First-principles data

- amorphous HfO2 with 6.7 OH per nm², reaction O-H* + Hf(MeCp)2Me(OMe) → O-Hf(MeCp)2Me* + MeOH (Hf(MeCp)2Me(OMe) = methoxo(methyl)bis(methylcyclopentadienyl)hafnium) at a full inhibitor layer of bis(dimethylamino)dimethylsilane (bound by SiMe2(NMe2)2 + H* → SiC4H12N* + C2H7N; 1.7 per nm²), 1.19 nm² cell: rev-vdW-DF2//r2SCAN+rVV10 (remark: not checked against measurements; a surface atom is drawn up, over an unknown barrier; from a constrained structure, not a true saddle; one patch of a glass that a learned potential made) transition-state energy relative to the separated reactants 1.37 eV, ΔE‡ (from the adsorbed state) 1.94 eV, ΔE‡ shift of the TS level by the inhibitor (inhibited − uninhibited, best site on each) 1.86 eV
- Cu2O(100) with 5.6 bridging OH per 100 Å² (model for the native oxide on copper), reaction [C5H7O2]* + HfCl4 → Cl* + [C5H7O2]HfCl3* at a full inhibitor layer of acetylacetone (enol) (bound by Hacac + OH* → C5H7O2* + H2O; 2.8 per nm²), 1.43 nm² cell: rev-vdW-DF2//r2SCAN+rVV10 (remark: not checked against measurements; from a constrained structure, not a true saddle) transition-state energy relative to the separated reactants 0.18 eV, ΔE‡ (from the adsorbed state) 0.47 eV
- silicon-rich amorphous SiN:H network in which H makes up 13% of the atoms (Si52N56H16 cell), reaction Si-N + H2 → Si-H + H-N of one molecule with one Si-N bond, at one 1.79 Å bond picked for a low transition state, with the attacked Si bonded to 2 N and 2 Si, and the leaving N to 3 Si at angles of 112° and 115° to the bond: PBE0-D3(BJ) on r2SCAN+rVV10 geometries (remark: barely checked against measurements; the glass is a bond-switching model; probably about 0.2 eV too low, to judge by coupled cluster on molecules; the attacked bond doesn't fully break) transition state energy E_TS (referenced to the free gas and pristine glass) 1.19 eV, ΔE‡ relative to the molecule's lowest minimum beside the bond 1.07 eV
- bare Cu(111), reaction Hf(NMe2)4 → Hf(NMe2)3* + NMe2* (Hf(NMe2)4 = tetrakis(dimethylamido)hafnium) at a full inhibitor layer of iodoethane (bound by EtI → C2H5* + I*; 2.7 per nm²), less one molecule per cell,, 1.48 nm² cell: r2SCAN+rVV10 (remark: not checked against measurements; the inhibitors move aside, over an unknown barrier) transition-state energy relative to the separated reactants -0.01 eV, ΔE‡ (from the adsorbed state) 1.08 eV, reaction energy from the separated reactants to the adsorbed products -0.05 eV
- TiN (100), bare, reaction [C6H18NSi2]* + MoO2Cl2 → Cl* + [C6H18NSi2]MoO2Cl* at a full inhibitor layer of hexamethyldisilazane (bound by SiMe3(NHSiMe3) → Si2C6H18N* + ½ H2; 1.7 per nm²), 1.78 nm² cell: r2SCAN+rVV10 (remark: not checked against measurements; a lower path may exist; its electronic state is in doubt; the top may be a constrained point on the way into the layer) transition-state energy relative to the separated reactants -0.54 eV
- bare Ru(0001), reaction Ru(chd)(CO)3 → Ru(chd)(CO)2* + CO* (Ru(chd)(CO)3 = tricarbonyl(1,3-cyclohexadiene)ruthenium) at a full inhibitor layer of butanethiol (bound by BuSH → C4H9S* + ½ H2; 5.7 per nm²), less one molecule per cell,, 1.57 nm² cell: rev-vdW-DF2//r2SCAN+rVV10 (remark: not checked against measurements; other bonds change too; the inhibitors move aside, over an unknown barrier; the top may be a constrained point on the way into the layer) transition-state energy relative to the separated reactants 1.29 eV, ΔE‡ shift of the TS level by the inhibitor (inhibited − uninhibited, best site on each) 4.73 eV
- methyl-terminated amorphous SiO2 with residual OH (2.8 Si-CH3 and 1.4 OH per nm²), a model of SiOCH, reaction O-H* + Ru(EtCp)2 → O-Ru(EtCp)* + EtCpH (Ru(EtCp)2 = bis(ethylcyclopentadienyl)ruthenium) at a full inhibitor layer of 1,3-dimethylimidazol-2-ylidene (bound by IMe + H* → C5H9N2*; 0.7 per nm²), 1.45 nm² cell: HSE06-D3(BJ)//r2SCAN+rVV10 (remark: not checked against measurements; one patch of a glass that a learned potential made; the slab may have a lower form) transition-state energy relative to the separated reactants 1.59 eV, ΔE‡ (from the adsorbed state) 2.57 eV, ΔE‡ shift of the TS level by the inhibitor (inhibited − uninhibited, best site on each) 0.35 eV, reaction energy from the separated reactants to the adsorbed products 0.74 eV, reaction energy including product desorption, relative to the separated reactants 2.13 eV
- organosilicate glass (SiCOH) with two methyl groups to three Si (modelled as Si27C18O45H54), reaction Si-O + H2 → Si-H + H-O of one molecule with one Si-O bond, at one 1.64 Å bond picked as typical, with the attacked Si bonded to 3 O and 1 C, and the leaving O to 2 Si at an angle of 138° to the bond: rev-vdW-DF2 on r2SCAN+rVV10 geometries (remark: barely checked against measurements; the glass is a bond-switching model; probably about 0.2 eV too low, to judge by coupled cluster on molecules) transition state energy E_TS (referenced to the free gas and pristine glass) 2.63 eV, ΔE‡ relative to the molecule's lowest minimum beside the bond 2.70 eV
- W native oxide, modeled as a-WO3 with 4.1 OH/nm², reaction O-H* + MoO2Cl2 → O-MoO2Cl* + HCl at a full inhibitor layer of (dimethylamino)trimethylsilane (bound by SiMe3(NMe2) + H* → SiC3H9* + C2H7N; 2.7 per nm²), 1.46 nm² cell: ωB97M-V//r2SCAN+rVV10 (remark: not checked against measurements; from a constrained structure, not a true saddle; one patch of a glass that a learned potential made; the products lie above the transition state) transition-state energy relative to the separated reactants 0.90 eV, ΔE‡ shift of the TS level by the inhibitor (inhibited − uninhibited, best site on each) 1.10 eV
- bare Co(0001), reaction [C4H9S]* + HfCl4 → Cl* + [C4H9S]HfCl3 at a full inhibitor layer of butanethiol (bound by BuSH → C4H9S* + ½ H2; 6.1 per nm²), 1.47 nm² cell: rev-vdW-DF2//r2SCAN+rVV10 (remark: not checked against measurements; a higher saddle may lie on the way; an inhibitor lifts off the surface, over an unknown barrier; an unconfirmed saddle) transition-state energy relative to the separated reactants 1.78 eV, ΔE‡ (from the adsorbed state) 2.03 eV
- bare W(110), reaction HfCl4 → HfCl3* + Cl* at a full inhibitor layer of butylamine (bound by BuNH2 → C4H10N* + ½ H2; 6.1 per nm²), 1.48 nm² cell: r2SCAN+rVV10 (remark: not checked against measurements; a higher saddle may lie on the way; from a constrained structure, not a true saddle; the top may be a constrained point on the way into the layer) transition-state energy relative to the separated reactants 2.74 eV, ΔE‡ shift of the TS level by the inhibitor (inhibited − uninhibited, best site on each) 5.76 eV
- amorphous Al2O3 with 7.2 OH/nm², reaction O-H* + MoO2Cl2 → O-MoO2Cl* + HCl at a full inhibitor layer of aniline (bound by aniline + OH* → C6H6N* + H2O; 4.5 per nm²), less one molecule per cell,, 1.11 nm² cell: HSE06-D3(BJ)//r2SCAN+rVV10 (remark: not checked against measurements; from a constrained structure, not a true saddle; one patch of a glass that a learned potential made; the slab has a lower form) transition-state energy relative to the separated reactants 0.22 eV, ΔE‡ (from the adsorbed state) 0.78 eV
- amorphous SiBCN containing 8 atomic percent hydrogen (modeled as Si28B24N54C8H10), reaction Si-C + H2 → Si-H + H-C of one molecule with one Si-C bond, mean over 3 typical bonds: r2SCAN on r2SCAN+rVV10 geometries (remark: barely checked against measurements; the glass is a bond-switching model; this glass's gap and easiest reactions may be those of defects; probably about 0.2 eV too low, to judge by coupled cluster on molecules; many such bonds gave no path) transition state energy E_TS (referenced to the free gas and pristine glass) 3.13 eV, ΔE‡ relative to the molecule's lowest minimum beside the bond 1.53 eV
- a-Ta2O5 (4.7 OH nm⁻²) with adsorbed Mo(CO)5 formed from Mo(CO)6 by release of CO, reaction Mo(CO)5* + H2 → Mo(CO)4(H2)* + CO, 1.27 nm² cell: ωB97M-V//r2SCAN+rVV10 (remark: not checked against measurements; one patch of a glass that a learned potential made; the ligand could probably leave far faster unaided; the reference surface relaxed to a lower form; the saddle may be that of another motion; the slab has a lower form) transition-state energy relative to the separated reactants 0.69 eV
- amorphous SiO2 containing one OH for every six silicon atoms (simulated as Si36O75H6), reaction Si-OH + HF → Si-F + H2O of one molecule with one Si-OH bond, at one 1.62 Å bond picked for a low transition state, with the attacked Si bonded to 4 O, and the leaving O to 1 H and 1 Si at an angle of 118° to the bond: r2SCAN on r2SCAN+rVV10 geometries (remark: barely checked against measurements; the glass is a bond-switching model; probably about 0.2 eV too low, to judge by coupled cluster on molecules; the highest of 2 saddles) transition state energy E_TS (referenced to the free gas and pristine glass) 0.44 eV, ΔE‡ relative to the molecule's lowest minimum beside the bond 0.93 eV
- PSG with a 1:8 P:Si atomic ratio (modeled as Si32P4O74), reaction P=O + H2O → P(OH)-OH of one molecule with one P=O bond, lowest found in a search over such bonds: r2SCAN+rVV10 (remark: barely checked against measurements; the glass is a bond-switching model; probably about 0.2 eV too low, to judge by coupled cluster on molecules) transition state energy E_TS (referenced to the free gas and pristine glass) 0.69 eV
- vitreous Si2N2O, reaction Si-N + HBr → Si-Br + H-N of one molecule with one Si-N bond, at one 1.75 Å bond picked as typical, with the attacked Si bonded to 2 O and 2 N, and the leaving N to 3 Si at angles of 131° and 132° to the bond: PBE0-D3(BJ) on r2SCAN+rVV10 geometries (remark: barely checked against measurements; a learned potential made the glass; probably about 0.2 eV too low, to judge by coupled cluster on molecules) transition state energy E_TS (referenced to the free gas and pristine glass) 2.79 eV, ΔE‡ relative to the molecule's lowest minimum beside the bond 1.55 eV
- hydrogenated amorphous silicon carbonitride (SiCN:H) with 21% H (modelled as Si46N32C26H28), reaction Si-H + H2O → Si-OH + H2 of one molecule with one Si-H bond, mean over 3 typical bonds: r2SCAN on r2SCAN+rVV10 geometries (remark: barely checked against measurements; the glass is a bond-switching model; this glass's gap and easiest reactions may be those of defects; probably about 0.2 eV too low, to judge by coupled cluster on molecules; many such bonds gave no path) transition state energy E_TS (referenced to the free gas and pristine glass) 1.64 eV, ΔE‡ relative to the molecule's lowest minimum beside the bond 1.86 eV
- amorphous InGaZnO4, reaction Zn-O + H2O → Zn-OH + H-O of one molecule with one Zn-O bond, at one 2.05 Å bond picked for a low transition state, with the attacked Zn bonded to 4 O, and the leaving O to 2 Ga and 2 Zn at angles of 99°, 113° and 126° to the bond: rev-vdW-DF2 on r2SCAN+rVV10 geometries (remark: barely checked against measurements; a learned potential made the glass; other bonds change too; probably about 0.2 eV too low, to judge by coupled cluster on molecules; the search is unsure in glasses with a metal) transition state energy E_TS (referenced to the free gas and pristine glass) 0.13 eV, ΔE‡ relative to the molecule's lowest minimum beside the bond 1.11 eV
- hydroxylated monoclinic ZrO2(-111), with 4.5 bridging OH per nm², reaction O-H* + MoO2Cl2 → O-MoO2Cl* + HCl at a full inhibitor layer of trimethoxy(propyl)silane (bound by Si(nPr)(OMe)3 + H* → SiC5H13O2* + CH4O; 2.3 per nm²), less one molecule per cell,, 1.33 nm² cell: rev-vdW-DF2//r2SCAN+rVV10 (remark: not checked against measurements; an unconfirmed saddle) transition-state energy relative to the separated reactants -1.64 eV, ΔE‡ (from the adsorbed state) 0.44 eV, ΔE‡ shift of the TS level by the inhibitor (inhibited − uninhibited, best site on each) 0.07 eV
- bare molybdenum(110), reaction HfCl4 → HfCl3* + Cl* at a full inhibitor layer of aniline (bound by aniline → C6H6N* + ½ H2; 2.6 per nm²), less one molecule per cell,, 1.54 nm² cell: rev-vdW-DF2//r2SCAN+rVV10 (remark: not checked against measurements) transition-state energy relative to the separated reactants -2.28 eV, ΔE‡ (from the adsorbed state) 0.24 eV, ΔE‡ shift of the TS level by the inhibitor (inhibited − uninhibited, best site on each) 0.56 eV, reaction energy from the separated reactants to the adsorbed products -2.57 eV
- bare platinum(111), reaction Ru(tmm)(CO)3 → Ru(tmm)(CO)2* + CO* (Ru(tmm)(CO)3 = tricarbonyl(trimethylenemethane)ruthenium) at a full inhibitor layer of aniline (bound by aniline → aniline*; 1.8 per nm²), less one molecule per cell,, 1.67 nm² cell: r2SCAN+rVV10 (remark: not checked against measurements) transition-state energy relative to the separated reactants -3.72 eV, ΔE‡ (from the adsorbed state) 0.24 eV, ΔE‡ shift of the TS level by the inhibitor (inhibited − uninhibited, best site on each) -0.03 eV, reaction energy from the separated reactants to the adsorbed products -4.17 eV
- bare beta-Ga2O3(010), ligand transfer O* + NbF5 → O-NbF4* + F*, which hands F to a top Ga atom (originally bonded to 3 O), 1.37 nm² cell: r2SCAN+rVV10 (remark: not checked against measurements; a higher saddle may lie on the way; the saddle may be that of another motion; the surface is metastable, as it has a lower form) transition-state energy relative to the separated reactants -3.46 eV, activation energy of the reverse reaction 0.97 eV
- a-SiCN:H (39 at.% H, Si36N22C28H54), reaction Si-H + HBr → Si-Br + H2 of one molecule with one Si-H bond, lowest found in a search over such bonds: r2SCAN on r2SCAN+rVV10 geometries (remark: barely checked against measurements; the glass is a bond-switching model; probably about 0.2 eV too low, to judge by coupled cluster on molecules) transition state energy E_TS (referenced to the free gas and pristine glass) 0.63 eV
- amorphous Si3N4 surface with 4.3 NH2 nm⁻² and 4.3 NH nm⁻², reaction [C2H3O2]* + RuCp2 → C5H5* + [C2H3O2]Ru(C5H5) (RuCp2 = bis(cyclopentadienyl)ruthenium) at a full inhibitor layer of acetic acid (bound by AcOH + NH2* → C2H3O2* + NH3; 4.3 per nm²), less one molecule per cell,, 1.16 nm² cell: HSE06-D3(BJ)//r2SCAN+rVV10 (remark: not checked against measurements; from a constrained structure, not a true saddle; its edge-sharing tetrahedra may be unusually reactive; one patch of a glass that a learned potential made; the slab has a lower form) transition-state energy relative to the separated reactants 4.21 eV, ΔE‡ (from the adsorbed state) 5.06 eV
- amorphous RuO2 film on Ru(0001) bearing 3.8 OH/nm² (model of the native oxide on Ru), reaction Hf(NMe2)4 → C8H23HfN4* + H* (by C-H scission; Hf(NMe2)4 = tetrakis(dimethylamido)hafnium), 1.57 nm² cell: rev-vdW-DF2//r2SCAN+rVV10 (remark: r2SCAN+rVV10 missed its lab check on barriers; its electronic state is in doubt; one patch of a glass that a learned potential made) transition-state energy relative to the separated reactants -2.04 eV